We ran r²SCAN on (001) cleavage of Rh2Si (rhodium silicide) (Pnma) (isostructural with Co2Si, b axis shortest and c longest, split between layers 0.80 Å apart to give two rhodium-terminated surfaces) (remark: r2SCAN probably overstates the clean faces' magnetism) and found that its energy per unit area to pull the two half-crystals rigidly apart by 0.15 Å is 0.146 J/m², its energy per unit area to pull the two half-crystals rigidly apart by 0.3 Å is 0.480 J/m², its energy per unit area to pull the two half-crystals rigidly apart by 0.45 Å is 0.893 J/m², its energy per unit area to pull the two half-crystals rigidly apart by 0.52 Å is 1.095 J/m², its energy per unit area to pull the two half-crystals rigidly apart by 0.6 Å is 1.327 J/m² and its energy per unit area to pull the two half-crystals rigidly apart by 0.8 Å is 1.885 J/m². We ran r²SCAN on brittle cleavage along a (001) sheet of Ge solutes occupying Si lattice sites in MoSi2 (molybdenum silicide) (I4/mmm) (C11b structure with 2.44 Ge atoms per nm² (equivalently 1 per 4 2D primitive cells), neutral cell, separation between planes 1.33 Å apart, both cleavage faces terminated by Si) and found that its energy per unit area to pull the two half-crystals rigidly apart by 0.25 Å is 0.378 J/m², its energy per unit area to pull the two half-crystals rigidly apart by 0.45 Å is 0.978 J/m², its energy per unit area to pull the two half-crystals rigidly apart by 0.58 Å is 1.410 J/m², its energy per unit area to pull the two half-crystals rigidly apart by 0.65 Å is 1.644 J/m², its energy per unit area to pull the two half-crystals rigidly apart by 0.9 Å is 2.443 J/m² and its energy per unit area to pull the two half-crystals rigidly apart by 1.4 Å is 3.641 J/m². We ran r²SCAN on brittle cleavage along a (111) sheet of Fe solutes occupying Rh lattice sites in Rh (Fm-3m) (Γ_Fe = 4.0 nm⁻² (1 per 4 primitive 2D cells), cell charge q = 0, cleaved between atomic planes spaced by 2.19 Å) (remark: r2SCAN probably overstates the clean faces' magnetism) and found that its rigid separation energy in the large-separation limit is 4.606 J/m². We ran r²SCAN on (100) cleavage of BaSnO3 (barium tin oxide) (Pm-3m) (cubic perovskite, interplanar spacing 2.07 Å at the cleavage plane, asymmetric termination with Ba+O on one face and Sn+O on the other) (remark: may depend on the slab's thickness) and found that its rigid separation energy in the large-separation limit is 2.501 J/m². When (101) cleavage of SnO2 (tin oxide) (P42/mnm) (rutile phase, oxygen termination on both faces, cut through a 1.03 Å interlayer gap) is calculated with r²SCAN, the energy per unit area to pull the two half-crystals rigidly apart by 0.15 Å is 0.203 J/m², the energy per unit area to pull the two half-crystals rigidly apart by 0.3 Å is 0.649 J/m², the energy per unit area to pull the two half-crystals rigidly apart by 0.45 Å is 1.177 J/m², the energy per unit area to pull the two half-crystals rigidly apart by 0.6 Å is 1.698 J/m², the energy per unit area to pull the two half-crystals rigidly apart by 0.8 Å is 2.310 J/m² and the energy per unit area to pull the two half-crystals rigidly apart by 1.05 Å is 2.907 J/m². When cleavage through a sheet of S on Si sites in the (111) plane of CoSi2 (Fm-3m) (fluorite-type structure, 2.05 S per nm² or 1 per 4 primitive cells of the plane, neutral cell, cut between atomic planes 1.53 Å apart, with Si outermost on both sides) is calculated with r²SCAN, the energy per unit area to pull the two half-crystals rigidly apart by 2.2 Å is 2.721 J/m² and the rigid separation energy in the large-separation limit is 2.863 J/m². We ran r²SCAN on brittle cleavage along a (0001) sheet of Hf solutes occupying Ru lattice sites in Ru (P63/mmc) (Γ_Hf = 3.95 nm⁻² (1 per 4 primitive 2D cells), cell charge q = 0, cleaved between atomic planes spaced by 2.13 Å) and found that its energy per unit area to pull the two half-crystals rigidly apart by 0.25 Å is 0.420 J/m², its energy per unit area to pull the two half-crystals rigidly apart by 0.45 Å is 1.079 J/m², its energy per unit area to pull the two half-crystals rigidly apart by 0.57 Å is 1.512 J/m², its energy per unit area to pull the two half-crystals rigidly apart by 0.65 Å is 1.802 J/m², its energy per unit area to pull the two half-crystals rigidly apart by 0.9 Å is 2.664 J/m² and its energy per unit area to pull the two half-crystals rigidly apart by 1.4 Å is 4.003 J/m². When (110) cleavage of CeO2 (cerium oxide) (Fm-3m) (C1 (fluorite) structure, split between adjacent atomic planes spaced 1.92 Å, Ce and O in the top layer of each half) is calculated with r²SCAN, the energy per unit area to pull the two half-crystals rigidly apart by 1.05 Å is 1.722 J/m², the energy per unit area to pull the two half-crystals rigidly apart by 1.4 Å is 2.160 J/m², the energy per unit area to pull the two half-crystals rigidly apart by 1.9 Å is 2.550 J/m², the energy per unit area to pull the two half-crystals rigidly apart by 2.6 Å is 2.810 J/m², the energy per unit area to pull the two half-crystals rigidly apart by 3.6 Å is 2.933 J/m² and the rigid separation energy in the large-separation limit is 2.975 J/m². When brittle cleavage along a (111) sheet of Re solutes occupying Ir lattice sites in Ir (Fm-3m) (Γ_Re = 3.91 nm⁻² (1 per 4 primitive 2D cells), cell charge q = 0, cleaved between atomic planes spaced by 2.22 Å) is calculated with r²SCAN, the rigid separation energy in the large-separation limit is 5.450 J/m².